δ2-molybdenum mononitride, +1.5% (0001) biaxial strain; PBE+rVV10L; electronic density of states near the Fermi level (within about 0.2 eV) 0.488 states/eV per atom; average vF 6.731 10⁵ m/s; strain energy 8.760 meV per atom; average in-plane stress (σxx + σyy)/2 (tensile > 0) 9.390 GPa